MnPd5Si (space group P4/mmm) was studied in DFT (r2SCAN) (remark: the magnetic order is undecided), where its magnetic moment equals 0.00 μB/atom. Within the study of a defect (r2SCAN, against HSE06's band edges), C on P's site in Na3Ca3AlP4 (space group P63mc) is found to have a defect's formation energy in mid-gap, under the growth that favours it of 2.46 eV. Au8CuCs8I16Br7 (space group P1) was studied in r2SCAN+rVV10, where its shear modulus equals 6 GPa and its Young's modulus equals 16 GPa. CoSi31B16P16 (space group C2) was studied in DFT (r2SCAN), where its bulk modulus equals 124 GPa.